Calculated properties

clean Ge(111)-2×2 with adatoms, reaction PCl3(g) → PCl2* + Cl* (dissociative adsorption; PCl2 goes to the Ge adatom and Cl to the Ge rest atom) at an adatom and the nearest rest atom (bare Ge and bare Ge), 1.66 nm² cell by HSE06-D3(BJ)//r2SCAN+rVV10 (remark: not checked against measurements) -> adsorption energy before reaction (negative if bound) -0.79 eV, reaction energy (from the separated reactants to the product) -1.86 eV
α-cristobalite SiO2(101) slab with 4.9 single Si–OH groups per square nanometer of surface, reaction Si-O-H* + SiH3(NiPr2) → Si-O-SiH3* + HNiPr2 (next cycle's ligand exchange; following O-H* + SiCl4 → O-SiCl3* + HCl and then O-SiCl3* + H2O → O-SiCl2(OH)* + HCl and then O-SiCl2(OH)* + H2O → O-SiCl(OH)2* + HCl and then O-SiCl(OH)2* + H2O → O-Si(OH)3* + HCl; the grafted Si is bonded to one O of the surface), 1.63 nm² cell by r2SCAN+rVV10 (remark: not checked against measurements) -> adsorption energy before reaction (negative if bound) -0.89 eV, reaction energy (from the separated reactants to the separated products) -0.63 eV, reaction energy (from the separated reactants to the separated products, at the best site found) -0.79 eV
clean InAs(111)B-(2×2) surface, reaction Ga(C2H5)3(g) → Ga(C2H5)2* + C2H5* (dissociative adsorption) at two atoms of one trimer (bare As and bare As), 1.92 nm² cell by ωB97M-V//r2SCAN+rVV10 (remark: not checked against measurements) -> adsorption energy before reaction (negative if bound) -0.96 eV, reaction energy (from the separated reactants to the product, at the best site found) -1.49 eV
monoclinic ZrO2(001) bearing 7.5 bridging OH per nm² (hydroxylated), reaction O-Ti(OiPr)3* + H2O → O-Ti(OH)(OiPr)2* + iPrOH (co-reactant's ligand exchange; following O-H* + Ti(OiPr)4 → O-Ti(OiPr)3* + iPrOH; the grafted Ti is bonded to two O and one OH of the surface), 1.07 nm² cell by rev-vdW-DF2//r2SCAN+rVV10 (remark: not checked against measurements) -> adsorption energy before reaction (negative if bound) -0.85 eV, reaction energy (from the separated reactants to the separated products) 0.30 eV, reaction energy (from the separated reactants to the adsorbed products, before desorption) -0.60 eV, desorption energy of the gaseous product 0.90 eV
silicon (100) surface in the 2×1 reconstruction with one fluorine atom at each end of every dimer, etch step (*O)(*Si)(*SiF)SiF + HF(g) → (*O)(*Si)SiF2 + *SiHF (HF breaking the Si-Si dimer bond; O inserted in one of its back bonds), 1.18 nm² cell by RPBE//r2SCAN+rVV10 (remark: not checked against measurements) -> adsorption energy before reaction (negative if bound) -0.02 eV
β-Si3N4(0001) with respective NH2 and NH surface densities of 6.0 and 6.0 nm⁻², reaction N-H* + SiMe2(OMe)2 → N-SiMe2(OMe)* + MeOH (first ligand exchange), 1.50 nm² cell by rev-vdW-DF2//r2SCAN+rVV10 (remark: not checked against measurements) -> adsorption energy before reaction (negative if bound) -0.53 eV, reaction energy (from the separated reactants to the separated products) 0.12 eV, reaction energy (from the separated reactants to the adsorbed products, before desorption) -0.29 eV, desorption energy of the gaseous product 0.41 eV
H/diamond(110), reaction NH2(g) + H* → NH3(g) (abstraction by a radical) at a surface C atom, 1.07 nm² cell by RPBE//r2SCAN+rVV10 (remark: not checked against measurements) -> adsorption energy before reaction (negative if bound) 0.02 eV, reaction energy (from the separated reactants to the separated products) -0.75 eV, reaction energy (from the separated reactants to the adsorbed products, before desorption) -0.72 eV, desorption energy of the gaseous product -0.03 eV
am-Al2O3 with 7.2 F per nm² of surface, ligand transfer F* + Ga(NMe2)3 → NMe2* + GaF(NMe2)2, which hands NMe2 to a top Al atom (originally bonded to 2 O and 2 F), 1.11 nm² cell by r2SCAN+rVV10 (remark: not checked against measurements; one patch of a glass that a learned potential made; the surface is metastable, as it has a lower form) -> adsorption energy before reaction (negative if bound) -2.17 eV, reaction energy (from the separated reactants to the separated products) 0.26 eV, reaction energy (from the separated reactants to the adsorbed products, before desorption) -1.25 eV, desorption energy of the gaseous product 1.52 eV
fluorinated wurtzite ZnO(10-10) at an F density of 11.9 per square nanometre, etch step HBr(g) → Br (on 2 Zn) + H (on 1 O), with the surface's O-Zn formed, and F-Zn and O-Zn parted (HBr splitting its H-Br bond, starting over Zn and O), 1.34 nm² cell by HSE06-D3(BJ)//r2SCAN+rVV10 (remark: not checked against measurements; the surface is metastable, as it has a lower form) -> adsorption energy before reaction (negative if bound) -0.34 eV, reaction energy (from the separated reactants to the product) -1.28 eV
hydroxylated m-HfO2(-111) slab carrying 2.3 terminal OH, 2.3 bridging OH and 2.3 H2O per square nanometre, reaction O-H* + TiCl4 → O-TiCl3* + HCl (first ligand exchange), 1.31 nm² cell by r2SCAN+rVV10 (remark: not checked against measurements; includes a rearrangement of the surface; other bonds change too) -> adsorption energy before reaction (negative if bound) -2.21 eV
4H-SiC(000-1), with one H on each top C atom, etch step (*Si)3CH + CF3(g) → (*Si)3C• + CHF3(g) (CF3• taking H), 0.98 nm² cell by HSE06-D3(BJ)//r2SCAN+rVV10 (remark: not checked against measurements; on the hexagonally stacked one of this polytype's two terraces) -> adsorption energy before reaction (negative if bound) -0.17 eV, reaction energy (from the separated reactants to the separated products) -0.24 eV, reaction energy (from the separated reactants to the adsorbed products, before desorption) -0.54 eV, desorption energy of the gaseous product 0.30 eV
(0001) surface of GaN with an F : top-Ga ratio of 3 : 4, ligand transfer F* + SiCl2(CH3)2 → Cl* + SiFCl(CH3)2, which hands Cl to a top Ga atom (originally bonded to 3 N and 3 F), 1.40 nm² cell by RPBE//r2SCAN+rVV10 (remark: not checked against measurements; other bonds change too; the polar slab has an unscreened field) -> adsorption energy before reaction (negative if bound) -0.14 eV, reaction energy (from the separated reactants to the separated products) -0.46 eV, reaction energy (from the separated reactants to the adsorbed products, before desorption) -0.69 eV, desorption energy of the gaseous product 0.22 eV
(100)-oriented Si0.5Ge0.5 with a 2×1 surface whose dimer atoms each carry one F, etch step F2(g) → F (on a further Si) + F (on the site's own Si), with the surface's Ge-Si and Si-Ge parted (the first reaction of F2 near the Si-Si back bond of (*Ge)(*Si)SiF2; once the site has reacted with 1 F2), at a site with one Si that starts bonded to F at 1.59, F at 1.59, Si at 2.34 and Ge at 2.38 Å, 1.22 nm² cell by HSE06-D3(BJ)//r2SCAN+rVV10 (remark: not checked against measurements; one random arrangement of the alloy) -> adsorption energy before reaction (negative if bound) -0.01 eV, reaction energy (from the separated reactants to the product) -6.90 eV
fivefold site of GaF3(01-12), ligand transfer F* + BCl3 → Cl* + BFCl2, which hands Cl to a top Ga atom (originally bonded to 5 F; already with 2 Cl in place of as many F), 2.01 nm² cell by RPBE//r2SCAN+rVV10 (remark: not checked against measurements) -> adsorption energy before reaction (negative if bound) 0.08 eV
sixfold-coordinated site on the α-AlF3 (01-12) surface, ligand transfer F* + TiCl4 → Cl* + TiFCl3, which hands Cl to a top Al atom (originally bonded to 6 F; already with 2 Cl in place of as many F), 1.92 nm² cell by rev-vdW-DF2//r2SCAN+rVV10 (remark: not checked against measurements) -> adsorption energy before reaction (negative if bound) -1.22 eV
F-terminated β-Ga2O3(010) (11.6 F/nm²), ligand transfer F* + SiF3Cl → Cl* + SiF4, which hands Cl to a top Ga atom (originally bonded to 3 F and 2 O), 1.37 nm² cell by RPBE//r2SCAN+rVV10 (remark: not checked against measurements; the surface is metastable, as it has a lower form) -> adsorption energy before reaction (negative if bound) 0.44 eV, reaction energy (from the separated reactants to the adsorbed products, before desorption) 0.72 eV